| crystal | method | remark | result |
|---|---|---|---|
| S-As-Ga glass (29 at.% As and 18 at.% Ga, balance S) | r2SCAN+rVV10 | a learned potential made the glass | specific heat capacity in the harmonic approximation at 500 K 0.469 J/g·K; specific heat capacity in the harmonic approximation at 600 K 0.474 J/g·K |
| Fe-Nb-B glass (20 at.% Nb and 15 at.% B, balance Fe) | DFT (r2SCAN) | a learned potential made the glass | specific heat capacity in the harmonic approximation at 100 K 0.217 J/g·K; specific heat capacity in the harmonic approximation at 150 K 0.300 J/g·K; specific heat capacity in the harmonic approximation at 200 K 0.346 J/g·K; specific heat capacity in the harmonic approximation at 250 K 0.374 J/g·K; specific heat capacity in the harmonic approximation at room temperature 0.392 J/g·K; specific heat capacity in the harmonic approximation at 400 K 0.413 J/g·K |
| La-Ni-P glass (44 at.% Ni and 6 at.% P, balance La) | DFT (r2SCAN) | a learned potential made the glass | specific heat capacity in the harmonic approximation at 100 K 0.209 J/g·K; specific heat capacity in the harmonic approximation at 150 K 0.232 J/g·K; specific heat capacity in the harmonic approximation at 200 K 0.242 J/g·K; specific heat capacity in the harmonic approximation at 250 K 0.247 J/g·K; specific heat capacity in the harmonic approximation at room temperature 0.250 J/g·K; specific heat capacity in the harmonic approximation at 400 K 0.253 J/g·K |
| tin gallium zinc oxide glass (Ga/(Sn+Ga+Zn) = 0.32, Zn/(Sn+Ga+Zn) = 0.05) | r2SCAN+rVV10 | a learned potential made the glass | specific heat capacity in the harmonic approximation at 500 K 0.480 J/g·K; specific heat capacity in the harmonic approximation at 600 K 0.496 J/g·K |
| indium silicon tin zinc oxide glass (Si/(In+Si+Sn+Zn) = 0.25, Sn/(In+Si+Sn+Zn) = 0.11, Zn/(In+Si+Sn+Zn) = 0.08) | r2SCAN+rVV10 | a learned potential made the glass | specific heat capacity in the harmonic approximation at 500 K 0.496 J/g·K; specific heat capacity in the harmonic approximation at 600 K 0.516 J/g·K |
| Fe-B-Co glass (16 at.% B and 8 at.% Co, balance Fe) | DFT (r2SCAN) | a learned potential made the glass | specific heat capacity in the harmonic approximation at 500 K 0.483 J/g·K; specific heat capacity in the harmonic approximation at 600 K 0.491 J/g·K |
| Se-Te-Ge-Sb glass (26 at.% Te, 15 at.% Ge and 12 at.% Sb, balance Se) | r2SCAN+rVV10 | a learned potential made the glass | specific heat capacity in the harmonic approximation at 500 K 0.256 J/g·K; specific heat capacity in the harmonic approximation at 600 K 0.257 J/g·K |
| titanium hafnium yttrium oxide glass (Hf/(Ti+Hf+Y) = 0.25, Y/(Ti+Hf+Y) = 0.1) | r2SCAN+rVV10 | a learned potential made the glass | specific heat capacity in the harmonic approximation at 500 K 0.560 J/g·K; specific heat capacity in the harmonic approximation at 600 K 0.581 J/g·K |
| Te-Ge-Se-Sb glass (31 at.% Ge, 30 at.% Se and 7 at.% Sb, balance Te) | r2SCAN+rVV10 | a learned potential made the glass | specific heat capacity in the harmonic approximation at 500 K 0.257 J/g·K; specific heat capacity in the harmonic approximation at 600 K 0.258 J/g·K |
| Zr-B-Ti glass (25 at.% B and 16 at.% Ti, balance Zr) | DFT (r2SCAN) | a learned potential made the glass | specific heat capacity in the harmonic approximation at 500 K 0.368 J/g·K; specific heat capacity in the harmonic approximation at 600 K 0.374 J/g·K |
| Mg-Fe-Zr glass (36 at.% Fe and 19 at.% Zr, balance Mg) | DFT (r2SCAN) | a learned potential made the glass; the alloy has partly unmixed | specific heat capacity in the harmonic approximation at 100 K 0.312 J/g·K; specific heat capacity in the harmonic approximation at 150 K 0.402 J/g·K; specific heat capacity in the harmonic approximation at 200 K 0.445 J/g·K; specific heat capacity in the harmonic approximation at 250 K 0.468 J/g·K; specific heat capacity in the harmonic approximation at room temperature 0.482 J/g·K; specific heat capacity in the harmonic approximation at 400 K 0.496 J/g·K |
| amorphous Si49Y30Al21 oxynitride with 18% N | r2SCAN+rVV10 | a learned potential made the glass | specific heat capacity in the harmonic approximation at 100 K 0.213 J/g·K; specific heat capacity in the harmonic approximation at 150 K 0.337 J/g·K; specific heat capacity in the harmonic approximation at 200 K 0.441 J/g·K; specific heat capacity in the harmonic approximation at 250 K 0.525 J/g·K; specific heat capacity in the harmonic approximation at room temperature 0.594 J/g·K; specific heat capacity in the harmonic approximation at 400 K 0.692 J/g·K |
| amorphous Co47Fe30P23 | DFT (r2SCAN) | a learned potential made the glass | specific heat capacity in the harmonic approximation at 500 K 0.465 J/g·K; specific heat capacity in the harmonic approximation at 600 K 0.470 J/g·K |
| Te-As-Se-Sb glass (28 at.% As, 14 at.% Se and 6 at.% Sb, balance Te) | r2SCAN+rVV10 | a learned potential made the glass | specific heat capacity in the harmonic approximation at 500 K 0.233 J/g·K; specific heat capacity in the harmonic approximation at 600 K 0.234 J/g·K |
| Ge-Te-Se glass (33 at.% Te and 17 at.% Se, balance Ge) | r2SCAN+rVV10 | a learned potential made the glass | specific heat capacity in the harmonic approximation at 500 K 0.268 J/g·K; specific heat capacity in the harmonic approximation at 600 K 0.269 J/g·K |
| amorphous Hf76La19Si5 oxide | r2SCAN+rVV10 | a learned potential made the glass | specific heat capacity in the harmonic approximation at 100 K 0.125 J/g·K; specific heat capacity in the harmonic approximation at 150 K 0.183 J/g·K; specific heat capacity in the harmonic approximation at 200 K 0.228 J/g·K; specific heat capacity in the harmonic approximation at 250 K 0.261 J/g·K; specific heat capacity in the harmonic approximation at room temperature 0.286 J/g·K; specific heat capacity in the harmonic approximation at 400 K 0.317 J/g·K |